Computed values

| Crystal | Case | Method | Remark | ¹⁷O quadrupole coupling constant (C_Q) [MHz] |
|---|---|---|---|---|
| amorphous Ga2O3 | O atom (bonded to 3 Ga; 2.85 Å from the defect) at an O vacancy holding two H (charge +2; as one H on metal and a hydroxyl; the missing O was bonded to 3 Ga; nearest metals Ga at 1.8 Å, Ga at 1.9 Å, Ga at 2.2 Å, Ga at 2.8 Å and Ga at 2.9 Å) | LAK on r2SCAN geometries | such values missed their lab check; a learned potential made the glass | 5.88 |